Q: What does r2SCAN+rVV10 give for Zn substituting for Se in free-standing monolayer 2H-WSe<sub>2</sub> (remark: a lower bound, as the guest's own compounds aren't counted; not checked against measurements)?
A: The formation energy when neutral (W-rich, with Zn from hcp Zn) is 2.89 eV and the formation energy when neutral (Se-rich, with Zn from hcp Zn) is 3.70 eV.